* Nb2F5 in Im-3m, No. 229: r²SCAN calculated bandgap energy 0.32 eV
* Sn3O4 (tritin tetraoxide) in P21/c, No. 14, (100) slab: r2SCAN+rVV10 semilocal EA 3.20 eV, semilocal IP 5.28 eV
* AuBaC8 in Pmmm, No. 47: r2SCAN+rVV10 average volume per atom 12.7 Å3/atom
* chalcostibite copper antimony disulphide: rev-vdW-DF2 net magnetization 0.00 μB per atom
* Bi5La3O8I4Br4 in Cmm2, No. 35: r²SCAN electronic contribution to the dielectric constant from r2SCAN 5.44
* Tl2Ge2S3 in R-3m, No. 166: HSE isolated monolayer bandgap (HSE06) 0.88 eV
* Li3NaRb4O4 in Cm, No. 8: HSE calculated bandgap energy 3.66 eV
* In2Tl2K2RbI7 in I4/mmm, No. 139: DD-r2SCANH with spin-orbit coupling smallest vertical gap relative to the band gap E_g, both from DD-r2SCANH 0.00 eV